Task: estimate the PBEsol ΔSCF on r2SCAN+rVV10 geometries result for a surface Hf atom (bonded to 6 O, and to O of the adsorbate; 2.0 Å below the adsorbate-free surface's top heavy atom) beside intact adsorbed MeOH on hydroxylated m-HfO<sub>2</sub>(-111) with 2.3 terminal OH, 2.3 bridging OH and 2.3 H<sub>2</sub>O per nm² (coverage 0.76 per nm²) (remark: its lab check passed, but had no case like this; its calibration, in a metal, may not carry over; less sure for a transition metal in a compound).
Answer: Hf 4f7/2 core-level binding energy (CLBE, from the surface's pre-adsorption vacuum level, aligned to one measured peak) 20.76 eV